Calculated properties

Q: What does PET-OMat-S (machine-learned potential) give for trigonal RuNi₂Si₆ [P-3m1] (remark: without LO-TO splitting)?
A: The highest phonon wavenumber at q = 0 (without LO–TO splitting) is 366 1/cm.

Q: What does PBEsol give for monoclinic Ta₂Ru₂PtCo₃ [C2/m]?
A: The formation energy is -0.3 eV atom⁻¹.

Task: estimate the LAK result for rhombohedral HfZr₂Nb₂N₅ [R3m].
Answer: calculated band-gap energy 0.0 eV

Task: estimate the EAM (force field) result for trigonal Fe₂Ni₃ [P-3m1] ((0001) plane strained biaxially by -4.5%).
Answer: average volume per atom 10 Å3/atom